Computed values

## NaGeSb (No. 156)
GGA-PBEsol results
shear modulus (Hill average): 17.83 GPa
Young's modulus (Hill average): 44.61 GPa
elastic constant C11: 74.44 GPa
elastic constant C12: 19.01 GPa
elastic constant C13: 15.05 GPa
elastic constant C33: 37.23 GPa